Simulation summary

[HSE] Ca₅MnBr₁₂ (C2/m): calculated band gap = 5.12 eV
[HSE] xilingolite (Pb₃Bi₂S₆): calculated band gap = 1.01 eV
[HSE] C22H24CuN14O6 (P-1): calculated band gap = 3.78 eV
[HSE] ZrGeMoO₆ (P4₂nm): calculated band gap = 1.76 eV
[HSE] In₃CrZr₃S₈ (P2₁/m): calculated band gap = 0.00 eV
[r²SCAN] LaRh₂Si₂N (I4/mmm): calculated band gap = 0.00 eV
[r²SCAN] SrGaIrO₅ (C2/c): calculated band gap = 0.30 eV
[r²SCAN] Sc3As (Pnma): calculated band gap = 0.00 eV
[HSE] TlCuPtCl₆ (P312): calculated band gap = 1.05 eV
[HSE] C₁₉H₁₂INO (P2₁): calculated band gap = 3.38 eV
[r2SCAN+U] Ra₂CuTeO₆ (C2/m): calculated band gap = 1.84 eV
[HSE] Cs₃Na₂I₃Br₂ (I4/mmm): calculated band gap = 4.65 eV